According to r2SCAN+rVV10, the etch step (*Si)2(*SiH)Si• + BCl3(g) → (*Si)2(*SiH)SiCl + BCl2(g) (the dangling bond taking Cl from BCl3) on (2×1)-reconstructed Si(100) surface with each dimer atom capped by a single H (A_cell = 1.18 nm²) (remark: not checked against measurements) has an energy change on adsorption of the intact reactant (negative if bound) of -0.53 eV, an overall reaction energy (isolated reactants to isolated products) of 0.77 eV, an E(adsorbed products) − E(separated reactants) of 0.55 eV and a desorption energy E_des of the volatile product of 0.22 eV. At the r²SCAN level, an O atom (bonded to 2 In and 1 Zn; 1.63 Å from the defect) at interstitial H (charge -1; as a hydroxyl; nearest metals Ga at 2.3 Å, In at 2.7 Å, Zn at 2.7 Å, In at 2.9 Å and In at 3.0 Å) in amorphous InGaZnO_x (In/Ga/Zn molar ratio 2/1/3) (remark: such values missed their lab check; a learned potential made the glass; the structure isn't a minimum in HSE06; it may ionize in a larger cell; metals trap two of the electrons, and in HSE06 such forms are almost never as stable as charge +1) shows a ¹⁷O quadrupole coupling constant (C_Q) of 3.34 MHz and a quadrupolar asymmetry parameter ηQ of 0.84. According to ωB97M-V//r2SCAN+rVV10, the reaction H2(g) + Cl* → H* + HCl(g) (exchange with a surface group; the molecule's H atom bonds to the surface group's Cl atom, and the rest of the molecule stays on the surface) at a surface In atom on otherwise unpassivated InSb(110) surface (neighbouring Sb site occupied by H, cell area 1.80 nm²) (remark: not checked against measurements) has an activation energy with respect to the adsorbed reactant of 0.93 eV, a saddle-point energy relative to the separated reactants of 0.81 eV, a backward barrier from the adsorbed products of 0.03 eV and an overall barrier height, largest energy difference between any state and a later, higher one, counting desorption of 1.35 eV. At the r2SCAN on HSE06 geometries level, selenium at the oxygen position in monoclinic HfO2 (charge -1, spin 1/2, on the O site with 3 Hf at a mean 2.08 Å, about C1 symmetry, nucleus: Hf with 7 O at 2.05 to 2.24 Å, 3.48 Å from the atom with the most spin) (remark: hardly checked against measurements for such a metal; the orbital term is left out, and may be large; the isotropic part lacks core polarization) shows an A_iso(¹⁷⁷Hf) of 5.24 MHz and a ¹⁷⁷Hf anisotropic hyperfine parameter b (A∥ = a + 2b) of -0.33 MHz. According to rev-vdW-DF2, CH3CHOH on C6H6-precovered Mo(110) (1.7 C6H6/nm²) (slab cell with a surface area of 1.75 nm²) (remark: this method missed its lab check on clean surfaces; the clean surface's cell may differ in width) has an adsorption energy difference from the bare surface (positive if weaker) of 0.26 eV. At the r2SCAN+rVV10//rev-vdW-DF2 level, MoO2Br2 on N(CH3)2-covered, Si-terminated Mo3Si(110) (N(CH3)2 coverage 3.7 nm⁻²) (slab cell with a surface area of 1.35 nm²) (remark: the same calculation in rev-vdW-DF2 missed its lab check on clean surfaces; the layer rearranges into a higher form than its reference, and a lower one may exist; the search may have missed a lower arrangement of the layer) shows an E_ads (negative if bound) of -3.19 eV. According to r2SCAN on PBEsol geometries, random substitution of ruthenium by magnesium in AlRu [Pm-3m] (defect-to-lattice-site ratio 6.1:100, corresponding to 12% of the ruthenium positions) has a g(EF), electronic density of states per atom at the Fermi level of 0.55 states/(eV atom). According to r2SCAN-D4/SMD//B3LYP-D4, the aqueous-phase attack of the HF2⁻ ion that cleaves the Si–N bond of Si(NH2)3-NH2 (a cluster representing silicon nitride) (6 additional explicit H₂O, etchant at 1 mol L⁻¹, associative reaction path) (remark: this method missed its lab check; the change with temperature is unreliable; ωB97M-V's Si-N barriers are far below those from measured etch rates) has a per-bond log10 TST rate (rate in s⁻¹) for 1 M etchant at T = 80 °C of 9.2. According to transition-state theory with Eckart tunneling on ωB97M-V//ωB97X-D3(BJ), the bimolecular oxidative-addition reaction between PtCl2(CO)(g) and HF(g) producing PtHCl2F(CO)(g) (remark: this method missed its lab check on rates; may be far slower at low pressure) has a log10 of the fraction of collisions leading to reaction at 100 °C (high-pressure limit) of -19.8, a log10 of the fraction of collisions leading to reaction at 200 °C (high-pressure limit) of -16.5, a log10 of the fraction of collisions leading to reaction at 300 °C (high-pressure limit) of -14.2 and a log10 of the fraction of collisions leading to reaction at 400 °C (high-pressure limit) of -12.6. According to optB88-vdW//rev-vdW-DF2, BHF2 adsorbed on the Rh (100) facet (remark: the same calculation in rev-vdW-DF2 missed its lab check; some starts fell apart, so it may be short-lived) has an E_ads (negative if bound) of -0.14 eV and a formation energy referenced to gas-phase HF, BH3 and H2 of -3.15 eV. According to r²SCAN, In-site-doped InAs (F-43m) with 5.6×10²⁰ Zr atoms per cm³ (3.12% of that sublattice) (periodic array of neutral dopants, at the undoped r2SCAN+rVV10 lattice, site symmetry 222, no spin-orbit coupling) (remark: the same calculation in HSE06 missed its lab check; another form is close in energy, and other methods may prefer it; dopant states pin the Fermi level, so the carrier count is an estimate) has an optical band gap widening of the undoped host with the same number of electrons in the rigid-band model of 0.952 eV, an optical effective mass m*_opt from rigidly filling the undoped host's conduction band with as many electrons of 0.166 mₑ and a bare plasma energy for the same number of electrons in the rigid bands of the undoped host of 0.859 eV. According to r2SCAN+rVV10, a gain peak (mostly the O-H stretch of hydrogen-bonded OH bonded to Si) in the infrared difference spectrum (after less before, reacting groups only, field normal to the surface, 20 cm-1 line width) of the step O-SiMe3* + AlCl3 → O-AlCl2* + SiMe3Cl (earlier: SiMe3(NMe2) binds at O-H and loses NMe2 as HNMe2) on α-cristobalite SiO2(101) slab bearing 4.9 single silanols (≡Si-OH) per square nanometer of surface (1.6 nm² per periodic cell) (remark: not checked against measurements; the product may have lower forms) has an IR band strength gained per cell, quoted for a single line with the same peak height of 150 km/mol. At the level of a collision-limit estimate on r2SCAN-D4//PBE0-D3(BJ), the gas-phase reaction [Cd(OEt)2]2 → 2 Cd(OEt)2 (remark: not checked against measurements) shows a log10(k∞,max/s⁻¹) at 200 °C of 2.5. At the HSE06-D3//r2SCAN+rVV10 level, InMe3 adsorbed on AlN(0001), with OH on three in four of the top Al atoms and H2O on the rest (molecular adsorbate, areal density 1.00 nm⁻²) (remark: not checked against measurements; the slab has an unscreened polarization field; the surface is metastable, as it has a lower form; a bond of the surface opens) shows an adsorption energy E_ads (negative = exothermic) of -1.03 eV. At the DD-PBE0 on HSE06 geometries level, a complex of aluminum at the zirconium position and scandium at the zirconium position in monoclinic ZrO2 (q = -1, S = 1/2, approximately C1 symmetry) (remark: this charge is never the stable one) shows a summed spin population Σρ(Al) of -0.01 electrons, a summed spin population Σρ(O) of 1.03 electrons, a summed spin population Σρ(Sc) of -0.01 electrons and a summed spin population Σρ(Zr) of -0.01 electrons. According to r²SCAN, interstitial Na atom at an intrinsic stacking fault (ISF) on (111) in ZnS [F-43m] (charge state +1) (remark: not checked against measurements) has a minimum segregation energy over sites in the planar fault, for the side of the polar fault on which the defect has the lower energy, negative if bound to the fault of -0.419 eV. At the LAK on r2SCAN geometries level, a Ga atom (bonded to 4 O; 3.48 Å from the defect) at interstitial H (charge +1; as a hydroxyl; nearest metals Ga at 2.4 Å, Zn at 2.5 Å, Ga at 3.1 Å, Ga at 3.2 Å and Ga at 3.3 Å) in amorphous InGaZnO_x (In/Ga/Zn molar ratio 1/4/1) (remark: such values missed their lab check; a learned potential made the glass; includes a lasting rearrangement of the glass) shows a ⁷¹Ga quadrupolar coupling constant C_Q of 22.4 MHz. According to transition-state theory on r2SCAN+rVV10, an isolated Ni adatom on Cu(110) (remark: this method missed its lab check on barriers) has a single-path hopping rate in the most favourable direction at 25 °C of 8.8e+06 s⁻¹, a single-path hopping rate in the most favourable direction at 100 °C of 1.1e+08 s⁻¹, a single-path hopping rate in the most favourable direction at 250 °C of 2e+09 s⁻¹ and a single-path hopping rate in the most favourable direction at 400 °C of 1e+10 s⁻¹. According to r²SCAN, a near-interfacial C_i defect in the Al2O3-on-4H-SiC(0001) structure (a-Al2O3 on 4H-SiC(000-1), C face, interface 2, 0.5 Å into the Al2O3, neighbours 1 C, 3 Si at q = +2, 2 Al, 1 C, 1 Si at q = -4) (remark: one site in one model; includes a wider rearrangement of the stack; involves a charge that breaks a bond of the interface's own; not converged with the cell's size; its depth differs with its charge; the same calculation in HSE06 missed its lab check) has an effective electron correlation energy, U_eff, of the defect in charge state 0 of 1.23 eV. At the r2SCAN+rVV10 level, GaN constrained to the flat-layered hexagonal structure and containing 18.8% Mg on a cation basis plus compensating V_N on 6.25% of the N sublattice (fully relaxed, single Ga39Mg9N45 SQS) shows a mean Ga charge state from Bader partitioning, positive for electron loss of 1.65 e, a mean Mg charge state from Bader partitioning, positive for electron loss of 1.69 e and a mean N charge state from Bader partitioning, positive for electron loss of -1.76 e. According to r2SCAN+rVV10 on rev-vdW-DF2 geometries, an ordered monolayer of the amine C18H39N (R-NH2 → RNH2*, R = octadecyl) on pristine MgO(100) (4.55 molecules/nm², 2 per cell) (remark: not checked against measurements) has an energy change per molecule on reaction of the gas with the uncoated surface (negative if energy is released) of -2.23 eV. At the LAK on r2SCAN geometries level, an In atom (with a share of the trapped electrons; neighbours O at 2.10, 2.12, 2.18 and 2.34 Å; nearest metal In at 2.93 Å; 1.58 Å from the defect) at an O vacancy with one H 4.2 Å away (charge -1; as H on metal; the missing O was bonded to 2 In, 1 Ga and 1 Zn; the metals nearest to the vacant site are In at 1.6 Å, In at 2.0 Å, Zn at 2.2 Å, Ga at 3.3 Å and Ga at 3.4 Å) in amorphous InGaZnO4 (remark: such values missed their lab check, which had only other elements; a learned potential made the glass; metals trap two of the electrons, and in HSE06 such forms are almost never as stable as charge +1) shows a ¹¹⁵In quadrupolar coupling constant C_Q of 249 MHz and a quadrupolar asymmetry parameter ηQ of 0.25. According to PBEsol ΔSCF on r2SCAN geometries, B on Si's site next to Ti on Hf's site in HfSiO4 [I41/amd] (charge -1, atom: Ti with 8 O at 2.00 to 2.65 Å, part of the defect) (remark: such values missed their lab check, which had only other elements) has a Ti 2p BE shift referenced to the titanium-on-hafnium defect with charge 0 of -0.55 eV. At the r2SCAN+rVV10 level, the reaction Si-O + HCl → Si-Cl + H-O of one molecule with one Si-O bond in borosilicate glass with four B to 15 Si (modelled as Si30B8O72) (at one 1.62 Å bond picked for a low transition state, with the attacked Si bonded to 4 O, and the leaving O to 2 Si at an angle of 127° to the bond) (remark: barely checked against measurements; the glass is a bond-switching model; probably about 0.2 eV too low, to judge by coupled cluster on molecules) shows a transition-state energy relative to the gas-phase molecule and pristine glass of 0.82 eV and a transition-state energy above the molecule's lowest state beside the bond of 1.26 eV.